DFT (r2SCAN) gives SrCaTiSnO6 (Pmmm, No. 47) (remark: doubtful: it includes the strain energy of another functional's geometry) a formation energy referenced to the P4/mmm phases of Sr2TiSnO6 and Ca2TiSnO6 of 1.137 meV atom⁻¹.